InGa6P5As2 (R3m), neutral P vacancy (site 1 of 5), 42-atom cell, from the pure elements / HSE06 (remark: doubtful: it includes the strain energy of another functional's geometry) / formation energy 3.96 eV